RbSbS2 [P-1]; r²SCAN (remark: doubtful); mean electron mass: 0.77 electron masses
orthorhombic Bi1 Ga1 Mg2 N4 [#26]; HSE; calculated band gap: 1.1 eV
tetragonal Co1 Cr1 Ru2 [#123], neutral Ru-on-Co antisite, 32-site supercell; r²SCAN (remark: doubtful); density of states within about 0.4 eV of the Fermi level: 0.964 states/eV per atom; spin polarisation near the Fermi level: -18.93 %; net spin moment of the cell: 2.61 μB; largest spin moment on one atom: 2.659 μB
Ag2CdSnTeS2Se [Cm]; PET-OMat-S+D3(BJ) (machine-learned potential); shear modulus (Hill average): 12.19 GPa; Young's modulus (Hill average): 33.70 GPa; highest zone-centre vibration of the computed cell: 301.6 cm⁻¹; energy of mixing from Ag2CdSnS3Se and Ag2CdSnTe3Se in the Cm structure: 10.73 meV/atom; Poisson's ratio (Hill average): 0.383; longitudinal speed of sound in a polycrystal: 3.410 km/s